Simulation summary

YCu4Zn2 (I4/mmm); DFT-r2SCAN; calculated bandgap energy: 0.00 eV